Computed values

| compound | space group | case | theory | remark | result |
|---|---|---|---|---|---|
| CoAl | Pm-3m, #221 | V_Co–B complex, B coordinated by 8 Al and 6 Co, vacancy formation energy included, B from B2H6 releasing H2, removed Co referenced to elemental Co | r2SCAN+rVV10 on rescaled r2SCAN geometries | not checked against measurements; run without spin, though r2SCAN would give the crystal moments | solution energy (without zero-point energy) 3.03 eV; solution energy (with zero-point energy from r2SCAN) 2.64 eV |
| amorphous SiO2 with 4.1 OH per nm² | - | reaction O-H* + B2H6 → O-BH2* + BH3* + H2 (with further changes of bonds), 1.45 nm² cell | HSE06-D3(BJ)//r2SCAN+rVV10 | r2SCAN+rVV10 missed its lab check on barriers; one patch of a glass that a learned potential made; other bonds change too; the slab has a lower form | activation barrier (from the adsorbed state) 0.95 eV; transition-state energy (relative to the separated reactants) 0.51 eV |
| interstitial B at the Si-terminated CoSi2(111)/Ti(0001) coincidence interface | - | lowest-energy interstitial site, 1 solute atom per 0.86 nm², 7:12 surface-cell match, 10.9° rotation, Ti strains of -2.2% and -2.2% | DFT (r2SCAN) | not checked against measurements; an idealized interface, with no sites tried inside the Ti; the partner has distorted; the host has moments that may be an artifact; the interface was relaxed in a higher electronic state | segregation energy from an interstitial site in bulk CoSi2 (negative if bound) -3.50 eV |
| the gas-phase ligand exchange MoF5 + Si2H6 → MoHF4 + SiH3SiH2F | - | - | ωB97X-D3(BJ) | - | Mo-F distance (reacting bond in the first reactant) 1.81 Å; Mo-F Mayer bond order (reacting bond in the first reactant) 0.96; Hirshfeld charge on the Mo in the first reactant 1.08 e; Si-H distance (reacting bond in the second reactant) 1.49 Å; Si-H Mayer bond order (reacting bond in the second reactant) 0.95; Hirshfeld charge on the Si at the reaction site in the second reactant 0.2 e |
| clean Si(001)-(2×1) with rebonded SB steps | - | reaction SiH2Cl2(g) → SiHCl2* + H* (dissociative adsorption) at two neighbouring rebonded atoms at a step's foot (bare Si and bare Si), surface cell area 4.73 nm² | RPBE//r2SCAN+rVV10 | not checked against measurements; the steps were kept buckled, though a level form with spins is lower in some methods | adsorption energy before reaction (negative if bound) 0.16 eV |
| GaN(0001), with OH on three in four of the top Ga atoms and H2O on the rest | - | band of the Ga-O stretch of OH2 bonded to Ga (mixed with the torsion of OH bonded to Ga; 3 modes per cell), 1.0 nm² cell | r2SCAN+rVV10 | the slab has an unscreened polarization field | mean length of the stretching bonds 1.944 Å; Cartesian force constant between the bond's two atoms (along the bond) 7.9 eV/Å²; share of the named motion in the band 49 % |
| bare monoclinic WO3(001) | - | ordered monolayer of the carboxylic acid C5H10O2 (R-COOH → RCOO* + H*, R = butyl, H* on a surface anion), 1.84 molecules per nm², 1 per cell | r2SCAN+rVV10 on rev-vdW-DF2 geometries | this kind of calculation missed its lab check; such changes were mostly too negative; protons moved, so the layer isn't quite the equation's product | change in work function on coating (the step in the vacuum level, with no band bending) -1.44 eV |
| amorphous In-Ga oxide (In:Ga = 1:5) | - | Ga atom (neighbours O at 1.90, 1.92 and 1.92 Å; nearest metal Ga at 3.11 Å; 1.74 Å from the defect) with the most spin in its sphere at an O vacancy (charge +1; the missing O was bonded to 3 Ga; nearest metals Ga at 1.7 Å, Ga at 2.7 Å, Ga at 2.7 Å, Ga at 3.2 Å and Ga at 3.3 Å) | HSE06 on r2SCAN geometries | a learned potential made the glass; this form is never the stable one in HSE06 | net s spin on the atom (in its PAW sphere) 0.211 electrons; net p spin on the atom (in its PAW sphere) 0.116 electrons; net d spin on the atom (in its PAW sphere) 0.005 electrons |